formula	symmetry	system	theory	remark	result
Ti(CH2) adsorbed on the (110) facet of Al3Ti with Al as the terminating layer	-	-	r²SCAN+rVV10//rev-vdW-DF2	the same calculation in rev-vdW-DF2 missed its lab check; the program warned about an electronic state	formation energy (reference species: Ti(s), CH4(g), H2(g)) 0.90 eV
Si	Fd-3m	coherent twin boundary on (111), with 10×10²⁰ free holes per cm³	LDA on r²SCAN geometries	not checked against measurements	fault energy per unit area 4.3 mJ/m²
4H-carborundum	-	Ca atom occupying a Si lattice site (Ca(Si)), lowest formation energy configuration for each q	DD-r²SCAN	not checked against measurements	P_min (q = -1, EF at VBM), lowest principal value of the elastic dipole tensor Pij (P > 0 for expansion) 18.7 eV; intermediate principal double-force moment of the defect (elastic dipole, positive = expansive), charge -1, Fermi level at the top of the valence band 21.3 eV; largest principal value of the elastic dipole tensor in charge state -1 with the Fermi level at the VBM (positive for lattice expansion) 21.8 eV
N on O's site in amorphous In-Ga oxide (In:Ga = 1:5)	-	at an O site originally bonded to Ga at 1.84 Å, Ga at 1.90 Å, Ga at 1.98 Å	HISS	a learned potential made the glass; not checked against measurements, and a related check on crystals missed; a single hole may be bound too weakly; one site in one model	donor level (1+/0) below Ec 1.30 eV; donor level (1+/0) above Ev 2.89 eV
gas-phase dissociative electron attachment e⁻ + n-C5H12 → CH3CHCH2CH2CH3⁻ + H	-	parent molecule: pentane	PBE0-D3(BJ)//ωB97X-D3(BJ)	not checked against measurements	thermochemical threshold at 0 K 4.27 eV
Zn single atom + V_S(top) + V_S(bottom), same column, in free-standing 1H-WS2 monolayer	-	-	rev-vdW-DF2 on r²SCAN+rVV10 geometries	the same calculation in r2SCAN+rVV10 missed its lab check	depth of the deepest binding site below the free-atom energy (positive if bound) 0.20 eV; energy of the transition state for crossing the sheet, with the free atom as zero 3.70 eV; energy at the global minimum site vs. adatom on the pristine sheet -0.06 eV; transition-state energy of through-layer migration, adatom on the pristine layer as reference 3.84 eV
gaseous HfCp(NH2)3	-	name: triamido(cyclopentadienyl)hafnium	ωB97M-V without VV10//ωB97X-D3(BJ)	-	total dipole moment 0.35 D
adsorbate-free Ir(111)	-	C atom (bonded to 3 H and N; one of 6 alike) of intact adsorbed SiH(NMe2)3, θ = 0.98 nm⁻²	RPBE ΔSCF on r²SCAN+rVV10 geometries	not checked against measurements; at best metastable, as a reacted form is lower	ΔEB(C 1s) relative to gas-phase 3DMAS (C bound to 3 H and N), with Φ of the adsorbate-free surface added to the adsorbate's EB -0.42 eV
amorphous In-Ga-Zn-O (In:Ga:Zn = 2:1:2)	-	In atom (with a share of the trapped electrons; neighbours O at 2.11, 2.14, 2.18, 2.22 and 2.43 Å; nearest metal In at 2.79 Å; 3.56 Å from the defect) at an O vacancy holding one H (charge -1; as H on metal; the missing O was bonded to 1 In, 1 Ga and 1 Zn; nearest metals Ga at 1.9 Å, Zn at 1.9 Å, In at 2.2 Å, In at 3.5 Å and Ga at 3.5 Å)	LAK ΔSCF on r²SCAN geometries	not checked against measurements; a learned potential made the glass; it may ionize in a larger cell; metals trap two of the electrons, and in HSE06 such forms are almost never as stable as charge +1; without the cell's charged background, about 0.2 eV higher per unit of positive charge	In 3d core-level binding energy shift relative to the In average in the defect-free film -0.61 eV
gaseous V(SH)4⁺	-	singlet, cation of: tetrakis(sulfanyl)vanadium	ωB97X-D3(BJ)	-	Hirshfeld atomic charge of V 0.29 e; least positive Hirshfeld charge on one sulfanyl ligand 0.14 e; most positive Hirshfeld charge on one sulfanyl ligand 0.21 e
initially bare InP(110), after adsorbing 8.2 H per nm²	-	1.47 nm² cell	r²SCAN+rVV10	from a provisional projection	initial-state average ICOHP of the back bonds to In left unbroken, for surface P that gains 1 added H neighbours -4.80 eV; final-state average ICOHP of the unbroken back bonds to In of surface P atoms having 1 added H neighbors -4.36 eV
solid Cu(C14H28N3OS)2 (C14H28N3OS has SMILES CC(C)N(C(=O)N=C([S-])N(C(C)C)C(C)C)C(C)C)	-	molecular crystal, space group P-1, 1 formula unit per primitive cell	r²SCAN+rVV10//rev-vdW-DF2	the same calculation in rev-vdW-DF2 missed its lab check on differences between like compounds; melting and decomposition are ignored; a very soft mode may overstate the entropy and pressure	log10 of the vapor pressure in Pa at 25 °C -15.0; log10 of the vapor pressure in Pa at 200 °C -1.2; log10 of the vapor pressure in Pa at 250 °C 1.1; log10 of the vapor pressure in Pa at 300 °C 2.9; temperature giving 1 Torr saturation vapor pressure over the solid 551 K